Calculated properties

compound	space group	method	remark	hole effective mass (harmonic mean over directions) [m0]
Mg3I5Cl	P31m	r2SCAN+D3(BJ)	doubtful	0.706